{"formula": "Zn occupying one In site near the interface between (001)-oriented bixbyite In2O3 and an amorphous Al2O3 overlayer", "case": "3.9 Å into the bixbyite In2O3 from interface 1", "xc": "HISS", "remark": "one site in one model; a metastable level in HSE06; the same calculation in HSE06 missed its lab check", "+1/0 transition level above the VBM of bixbyite In2O3 [eV]": 1.37, "0/-1 transition level above the VBM of bixbyite In2O3 [eV]": 1.41}